cubic Al<sub>4</sub>SbAs<sub>3</sub> [P-43m, no. 215] | MS2 (remark: doubtful: it includes the strain energy of another functional's geometry) | excess enthalpy over a mechanical mixture of F-43m AlAs and F-43m AlSb 29.95 meV/atom